Compound & Space group & System & Method & Average DOS within approximately ±0.4 eV of the Fermi level [states/eV per atom] \\
\hline
Cu5Au5Sn2 & P21 & 2 + 2 superlattice & PBEsol & 0.287 \\
Cu$_3$Ir intermetallic & P6$_3$/mmc & - & rev-vdW-DF2 & 0.903 \\
palladium silver selenide PdAg$_2$Se & Cmcm & - & r²SCAN & 0.141 \\
SrPd2GaSi & P4/nmm & - & AM05 & 0.558 \\